{"compound": "Ru7Co", "space_group": "Fm-3m", "method": "HSE06", "remark": "doubtful", "Debye temperature from elastic wave velocities [K]": 601.5}
{"compound": "MgCoIrSn", "space_group": "F-43m, #216", "method": "r2SCAN", "Debye temperature from elastic wave velocities [K]": 319.0}